Q: What does HSE06 give for F on N's site next to Mn on Ga's site in wurtzite GaN (P63mc) (charge -1, spin 5/2, about C1 symmetry, nucleus: Ga with 3 N at 1.96 to 2.03 Å and 1 F at 2.13 Å, 3.17 Å from the atom with the most spin) (remark: the isotropic part lacks core polarization)?
A: The Fermi contact term for ⁶⁹Ga is 28.4 MHz and the ⁶⁹Ga anisotropic hyperfine parameter b (A∥ = a + 2b) is 1.23 MHz.